Simulation summary

r2SCAN meta-GGA gives a Nb substitutional on Zr (6-fold site) in Sc₂Zr₃C₄ (C2/m, No. 12) (substituted fraction x = 1/9) a density of states within about 0.4 eV of the Fermi level of 0.327 states/eV per atom.
HSE06 hybrid DFT gives a sheet of W2N3 a density of states within about 0.4 eV of the Fermi level of 0.265 states/eV per atom.
HISS gives La3Mo2WN6 (C2/m) a density of states within about 0.4 eV of the Fermi level of 0.229 states/eV per atom and an energy of mixing from LaMoN2 and LaWN2 in the P4/mmm structure of -8.794 meV/atom.
HISS predicts that Au₂Ag₈In (C2/m, No. 12) has a density of states within about 0.4 eV of the Fermi level of 0.219 states/eV per atom.
HSE06 hybrid DFT gives a Ba substitutional on Ca (12-fold site) in SrCa₈Mg₄ (I4/mmm, No. 139) (Ba doping level: 6.25%) a density of states within about 0.4 eV of the Fermi level of 0.795 states/eV per atom.
rev-vdW-DF2 gives a neutral F monovacancy (site 3 of 3) in PdF₅ (C2/c, No. 15) (supercell size: 36 atoms) a density of states within about 0.4 eV of the Fermi level of 0.876 states/eV per atom.
HSE06 hybrid DFT gives PtInF₆ (P1̄, No. 2) (remark: doubtful: the average over energy may be far from the value at the Fermi level itself, and can even change the other way) a density of states within about 0.4 eV of the Fermi level of 0.319 states/eV per atom.
r2SCAN+rVV10 predicts that the neutral C interstitial in AlB2-type molybdenum diboride (supercell size: 24 atoms) has a density of states within about 0.4 eV of the Fermi level of 0.331 states/eV per atom.
HSE06 hybrid DFT gives a Cr substitutional on Co in C15 TiCo₂ (Fd3̄m, No. 227) (Cr doping level: 6.25%) a density of states within about 0.4 eV of the Fermi level of 0.814 states/eV per atom.
r2SCAN meta-GGA gives Sc substituting for Ta in TaW (P4/nmm) (1 in 16) a density of states within about 0.4 eV of the Fermi level of 0.760 states/eV per atom.
OFR2 predicts that an Y substitutional on In (6-fold site) in Ni₂In₃ (P3̄m1, No. 164) (substituted fraction x = 1/18) has a density of states within about 0.4 eV of the Fermi level of 0.350 states/eV per atom.
HSE06 hybrid DFT predicts that a Cd substitutional on Bi in Y₄Bi₃ (I4̄3d, No. 220) (substituted fraction x = 1/12) has a density of states within about 0.4 eV of the Fermi level of 0.813 states/eV per atom.